{"compound": "amorphous MoO3 with 4.1 OH per nm² (a model of molybdenum's native oxide)", "system": "reaction O-H* + Ru(chd)(CO)3 → O-Ru(CO)3(chd·H)* (Ru(chd)(CO)3 = tricarbonyl(1,3-cyclohexadiene)ruthenium), 1.46 nm² cell", "method": "optB88-vdW//r2SCAN+rVV10", "remark": "not checked against measurements; one patch of a glass that a learned potential made", "reaction energy from the separated reactants to the adsorbed products [eV]": -1.22}
{"compound": "inward diffusion of H at the ferromagnetic Ni(111) surface", "system": "H at 2.1 at./nm², from its strongest binding site on the surface to its strongest within 2.15 Å below it, uncorrected for tunneling", "method": "rev-vdW-DF2 + harmonic transition-state theory", "log₁₀[k(200 °C)/s⁻¹]": 4.3, "log₁₀[k(300 °C)/s⁻¹]": 5.9, "log₁₀[k(400 °C)/s⁻¹]": 6.9}
{"compound": "dissociative electron attachment to gas-phase YF3 yielding F⁻ and YF2", "method": "B2GP-PLYP-D3(BJ)//ωB97X-D3(BJ)", "remark": "not checked against measurements", "thermochemical threshold Eth(0 K) [eV]": 3.28}
{"compound": "an isolated pair of neutral Y and Bi atoms", "system": "lowest electronic state found, spin-unrestricted", "method": "scalar-relativistic CCSD(T)", "remark": "unlike r2SCAN's", "excess of α over β electrons at an interatomic distance of 1.5 Å": 0.00, "excess of α over β electrons at an interatomic distance of 1.6 Å": 0.00}